First-principles data

Zn$_{2}$In$_{2}$S$_{5}$ (P6$_{3}$mc) | r²SCAN+rVV10 (remark: the crystal is unstable) | decomposition energy for release of solid S 0.33 eV per S atom
Ni$_{5}$ZnP (P4/mmm) | r2SCAN | density ρ 8.23 g/cc | signed distance to the hull of all other phases (positive above) 5 meV atom⁻¹ | cohesive energy 4.34 eV atom⁻¹ | electronic density of states at the Fermi level N(E$_{F}$) 0.77 per eV per atom
Sn$_{8}$Si$_{17}$O$_{32}$S$_{18}$ (P-3m1) | r²SCAN+rVV10 | magnetization M 0.00 Bohr magnetons per atom
MgZnPt2O6 (R3) | HSE06 | computed band gap 3.57 eV
CsCu(BF$_{4}$)F$_{2}$ (Cmcm) | r2SCAN | computed minimum direct band gap 1.86 eV
ZrGa (I41/amd) | r2SCAN | enthalpy of formation -0.72 eV atom⁻¹
double perovskite BaYCo$_{2}$O$_{5}$ (Pmma) | r2SCAN | density ρ 6.25 g/cc | cohesive energy 5.67 eV atom⁻¹
ZrNF (P2$_{1}$/c) | r²SCANh | average volume per atom 12.6 Å3/atom